DFT results

Crystal & Symmetry & System & observed & Functional & Remark & Result \\
\hline
monoclinic InIr$_2$Y$_4$Ge$_4$ & #12 & - & - & r2SCAN & - & field gradient Vzz (Ir) 12.1 ×10²¹ V/m²; field gradient's asymmetry (Ir) 0.77; quadrupole coupling size (Ir) 239 MHz; highest NQR line (Ir) 131 MHz \\
SrNb2O6 & P21/c & interstitial Nb, in the growth that favours it most & - & r²SCAN with HSE06 band edges & further charges may be stable & formation energy with Fermi level at valence band top (charge +5) -16.16 eV; formation energy with Fermi level at valence band top (charge +4) -12.55 eV; formation energy with Fermi level at valence band top (charge +3) -9.30 eV; formation energy with Fermi level at valence band top (charge +2) -5.62 eV; formation energy with Fermi level at valence band top (charge +1) -1.78 eV \\
hexagonal calcium hydroxychloride & #186 & Mn substitutional on Ca, optimal growth conditions for forming the defect & - & r²SCAN with HSE06 band edges & - & formation energy with Fermi level in mid gap 0.34 eV \\
MgMoTeO6 & P21212 & - & - & r²SCAN+rVV10 & - & rms displacement at 298 K (Te, a) 0.072 Å; rms displacement at 298 K (Te, b) 0.071 Å; rms displacement at 298 K (Te, c) 0.075 Å; rms displacement at 298 K (O, a) 0.100 Å; rms displacement at 298 K (O, b) 0.099 Å; rms displacement at 298 K (O, c) 0.107 Å \\
orthorhombic triiron boride & - & - & Fe3B (phase not stated): magnetic anisotropy constant -0.3 MJ/m³ (298 K) & r²SCAN + SOC & - & magnetic anisotropy constant 0.016 MJ/m³; magnetic anisotropy energy 0.0013 meV per magnetic atom \\
monoclinic gallium vanadate & #12 & antisite vanadium on the Ga sublattice, optimal growth conditions for forming the defect & - & r²SCAN with HSE06 band edges & - & formation energy with Fermi level in mid gap -1.05 eV \\
trigonal Sr$_2$BaO$_3$ & #164 & H in an interstitial position, optimal growth conditions for forming the defect & - & r²SCAN with HSE06 band edges & further charges may be stable & formation energy with Fermi level in mid gap 0.50 eV \\
trigonal cobalt trifluoride & #152 & - & - & r²SCAN+U & - & mean Bader charge (Co) 2.05 e; mean Bader charge (F) -0.68 e \\
rhombohedral Pt$_3$Li$_3$O$_8$ & #166 & - & - & r2SCAN & - & cohesive energy with spin-orbit coupling 4.26 eV/atom \\
amorphous (Ta$_2$O$_5$)$_{0.471}$(Bi$_2$O$_3$)$_{0.182}$(HfO$_2$)$_{0.347}$ & - & - & - & r2SCAN & a learned potential made the glass & static dielectric constant 24.697 \\
P6$_3$/mmc MoS$_2$(0001)/Cmc2$_1$ Si$_2$N$_2$O(100) & - & - & - & r²SCAN+rVV10 with HSE06 band edges & - & valence offset (film less substrate) 2.32 eV; conduction offset (film less substrate) -2.89 eV \\
MnRhSbO6 & C2/c & - & - & r²SCAN+U & - & sizes of spin moments (with spin-orbit coupling, Mn) 3.53 μB; sizes of spin moments (with spin-orbit coupling, Rh) 0.43 μB; net spin moment (with spin-orbit coupling) 3.01 μB per formula unit \\